Calculated properties

## gallium arsenide (GaAs) (F4̄3m, no. 216), beryllium on the gallium sublattice at the Ga core of a vacancy-type Frank partial, Burgers vector b = 1/3⟨111⟩, dislocation line ∥ ⟨110⟩, stacking fault plane (111), most stable core found, defect spacing along the line 16.0 Å
HSE06 on r2SCAN geometries results
remark: not checked against measurements; includes the potential of a charged line, which depends on the cell
charge transition level ε(+1/-1) at the dislocation core, relative to the bulk VBM: 0.44 eV